Simulation summary

- C7 Mo6 W1 in Cm, No. 8, +1% isotropic strain within the (100) plane: DFT (PBE) density of states within about 0.4 eV of the Fermi level 0.227 states/eV per atom, energy relative to the unstrained cell 4.718 meV/atom, mean in-plane stress, positive in tension 7.151 GPa
- Cr2PCl in P4mm: r2SCAN meta-GGA density of states within about 0.4 eV of the Fermi level 0.556 states/eV per atom, largest spin moment on one atom 2.339 μB
- Mo1 Re1 S2 Te2 in Pm, No. 6, at a pressure of 2 GPa: PBE+D3(BJ) (remark: doubtful: the average over energy may be far from the value at the Fermi level itself, and can even change the other way) density of states within about 0.4 eV of the Fermi level 0.226 states/eV per atom
- Ni7AuIn4 in P2/m: DFT-LDA density of states within about 0.4 eV of the Fermi level 0.705 states/eV per atom